Calculated properties

GGA-PBEsol predicts that the (010) face of AlGaInSb$_3$ (No. 8) (6.6 Å thick) has a mean NN distance of 2.681 Å, a film thickness t from the outermost nuclear positions of 4.892 Å and a separation of the closest pair of atoms of 2.635 Å.
GGA-PBE gives a (0001)-oriented film of TaSi$_2$ (ca. 11 Å thick, outermost tantalum exchanged for titanium) a mean NN distance of 2.583 Å, an out-of-plane distance between the outermost atoms of 8.838 Å and a distance from a substituent to the closest unsubstituted atom of the slab of 2.560 Å.
r²SCAN gives the (110) face of TaAgS$_3$ (No. 63) (9.7 Å thick) a mean NN distance of 2.433 Å, a film thickness t from the outermost nuclear positions of 9.440 Å and a separation of the closest pair of atoms of 2.286 Å.
GGA-PBEsol predicts that the (100) face of D023 Al$_3$Zr (6.0 Å thick) has a mean NN distance of 2.818 Å, a film thickness t from the outermost nuclear positions of 4.168 Å and a separation of the closest pair of atoms of 2.787 Å.
GGA-PBEsol predicts that the (11$\bar{2}$0) face of TiRbCsF$_6$ (No. 156) (6.0 Å thick) has a mean NN distance of 2.072 Å, a film thickness t from the outermost nuclear positions of 5.133 Å and a separation of the closest pair of atoms of 1.817 Å.
GGA-PBE gives the (001) face of rock-salt AgCl (11.2 Å thick) a mean NN distance of 2.774 Å, a film thickness t from the outermost nuclear positions of 8.563 Å and a separation of the closest pair of atoms of 2.747 Å.
GGA-PBEsol gives the (010) face of Y$_2$LiNaSe$_4$ (No. 12) (10.1 Å thick) a mean NN distance of 2.739 Å, a film thickness t from the outermost nuclear positions of 8.289 Å and a separation of the closest pair of atoms of 2.573 Å.
GGA-PBEsol gives the (11$\bar{2}$0) face of Zn$_4$HgS$_5$ (No. 160) (5.8 Å thick) a mean NN distance of 2.289 Å, a film thickness t from the outermost nuclear positions of 4.584 Å and a separation of the closest pair of atoms of 2.243 Å.